Task: estimate the r2SCAN meta-GGA result for a Zn atom (bonded to 4 O; 2.41 Å from the defect) at an O vacancy (charge +2; the missing O was bonded to 2 In and 2 Zn; nearest metals Zn at 2.3 Å, Zn at 2.4 Å, In at 2.5 Å, In at 2.6 Å and Zn at 2.9 Å) in amorphous InZnO_x (In/Zn = 1/3) (remark: not checked against measurements; a learned potential made the glass; without the cell's charged background, about 0.2 eV higher per unit of positive charge; with the core hole its sign may differ).
Answer: ΔE<sub>B</sub>(Zn 1s, initial state) with respect to the pristine-film Zn average 0.76 eV and initial-state Zn 1s core-level shift (CLS) from the same atom's binding energy in the pristine structure 0.24 eV